First-principles data

SnNiAg2 (space group P4/mmm) by MS-B86bl => density of states within about 0.2 eV of the Fermi level 0.471 states/eV per atom, mean Fermi velocity 6.988 10⁵ m/s
Se2S (space group C2), +2.4% biaxial strain in the (010) plane, other dimensions held by r²SCAN+D3(BJ) => energy relative to the unstrained cell 6.485 meV/atom, mean in-plane stress, positive in tension 1.673 GPa
NiAs-type ScTe (space group P63/mmc) by DFT (LDA) => lowest optical phonon at the zone centre (negative if imaginary) 124.3 cm⁻¹
NiPt2Fe (space group P4/mmm), under uniaxial strain of -0.75% in the [001] direction by EAM (force field) => volume 12.7 Å³ per atom
InZn2LiO4 (space group I-42m) by DFT-PBEsol (remark: doubtful) => static permittivity 9.3
AgMgSr2 (space group R3m) by DFT-PBEsol => elastic constant C13 12.03 GPa, elastic constant C33 19.71 GPa, elastic constant C44 8.45 GPa, Drude plasma energy (mean over directions) 4.081 eV, Drude plasma energy (in the basal plane) 4.226 eV, Drude plasma energy (along c) 3.775 eV
FeMn2Si (space group F-43m) by HISS (remark: not the ground state; doubtful: the cell isn't fully relaxed) => calculated band gap 0.00 eV
CuAu-I-type MnPt, under uniaxial strain of -1.6% in the [001] direction by LDA (VWN) (remark: doubtful: the run may have ended in a false, metastable or unconverged electronic or spin state) => density of states within about 0.4 eV of the Fermi level 0.620 states/eV per atom, largest spin moment on one atom 3.573 μB [experiment: unstrained MnPt (P4/mmm): ordered moment = 4.3 μB (for Mn, neutron diffraction)]